Calculated properties

Calculations on Cu substituting for Fe in cubic perovskite SrFeO3 in Pm-3m (1 in 8) with r²SCAN+rVV10 (remark: doubtful) yield a density of states within about 0.4 eV of the Fermi level of 0.147 states/eV per atom, a spin polarisation near the Fermi level of 17.60 %, a net spin moment of the cell of 25.16 μB and a largest spin moment on one atom of 3.231 μB.
With r2SCAN, we obtain for BaPtZn3 in #107 a density of states within about 0.4 eV of the Fermi level of 0.474 states/eV per atom.